a-InZnO (In:Zn = 1:5), O atom (bonded to 4 Zn at 1.90 to 2.01 Å), defect-free, quenched sample 1
functional: HSE06 on r2SCAN geometries
remark: such values missed their lab check; a learned potential made the glass
¹⁷O QCC (C_Q): -1.19 MHz

a-InZnO (In:Zn = 2:1), O atom (bonded to 3 In and 1 Zn; 2.14 Å from the defect) at interstitial H (charge +1; as a hydroxyl; nearest metals Zn at 2.7 Å, In at 2.7 Å, In at 2.9 Å, Zn at 3.0 Å and In at 3.2 Å)
functional: r2SCAN meta-GGA
remark: such values missed their lab check; a learned potential made the glass
¹⁷O QCC (C_Q): 3.76 MHz
asymmetry parameter of the nuclear quadrupole interaction: 0.68

amorphous InGaZnO_x (In/Ga/Zn molar ratio 4/2/3), O atom (bonded to 1 In, 1 Ga and 2 Zn at 1.85 to 2.24 Å), defect-free, quenched sample 5
functional: r2SCAN meta-GGA
remark: such values missed their lab check; a learned potential made the glass
¹⁷O QCC (C_Q): -2.40 MHz
asymmetry parameter of the nuclear quadrupole interaction: 0.52

reduced-density amorphous InGaZnO4 (ρ = 5.53 g cm⁻³), O atom (bonded to 2 In and 1 Ga; to 2 In and 2 Ga without the defect; 3.01 Å from the defect) at interstitial H (charge -1; as a hydroxyl; nearest metals Ga at 2.3 Å, Ga at 2.4 Å, Ga at 3.0 Å, Ga at 3.0 Å and Ga at 3.1 Å)
functional: LAK on r2SCAN geometries
remark: such values missed their lab check; a learned potential made the glass; metals trap two of the electrons, and in HSE06 such forms are almost never as stable as charge +1; includes a lasting rearrangement of the glass; the sign means little, as η is near 1
¹⁷O QCC (C_Q): -2.83 MHz

amorphous InGaZnO_x (In/Ga/Zn molar ratio 3/1/2), O atom (bonded to 1 Ga and 3 Zn; 2.74 Å from the defect) at interstitial H (charge -1; as a hydroxyl; nearest metals Zn at 2.3 Å, Ga at 2.4 Å, Zn at 2.7 Å, In at 2.8 Å and Ga at 2.8 Å)
functional: HSE06 on r2SCAN geometries
remark: such values missed their lab check; a learned potential made the glass; it may ionize in a larger cell; metals trap two of the electrons, and in HSE06 such forms are almost never as stable as charge +1; includes a lasting rearrangement of the glass
¹⁷O QCC (C_Q): -2.24 MHz

amorphous In-Ga-Zn oxide (In:Ga:Zn = 2:1:1), O atom (bonded to 4 In; to 3 In without the defect; 3.02 Å from the defect) at an O vacancy (charge 0; the missing O was bonded to 2 In and 1 Ga; nearest metals In at 1.6 Å, In at 1.8 Å, In at 2.7 Å, Ga at 2.8 Å and Ga at 3.4 Å)
functional: HSE06 on r2SCAN geometries
remark: such values missed their lab check; a learned potential made the glass; the sign means little, as η is near 1
¹⁷O QCC (C_Q): 1.86 MHz

amorphous InGaZnO_x (In/Ga/Zn molar ratio 10/1/1), O atom (bonded to 4 In; 3.13 Å from the defect) at an O vacancy holding one H (charge -1; as H on metal; the missing O was bonded to 4 In; nearest metals In at 2.2 Å, In at 2.2 Å, In at 2.2 Å, In at 2.3 Å and In at 3.6 Å)
functional: LAK on r2SCAN geometries
remark: such values missed their lab check; a learned potential made the glass; it may ionize in a larger cell; metals trap two of the electrons, and in HSE06 such forms are almost never as stable as charge +1; the sign means little, as η is near 1
¹⁷O QCC (C_Q): 1.50 MHz

amorphous In-Ga-Zn oxide (In:Ga:Zn = 3:1:1), O atom (bonded to 3 In; 2.67 Å from the defect) at interstitial H (charge +1; as a hydroxyl; nearest metals In at 2.6 Å, In at 2.6 Å, In at 2.8 Å, In at 2.9 Å and In at 3.1 Å)
functional: LAK on r2SCAN geometries
remark: such values missed their lab check; a learned potential made the glass
¹⁷O QCC (C_Q): 4.41 MHz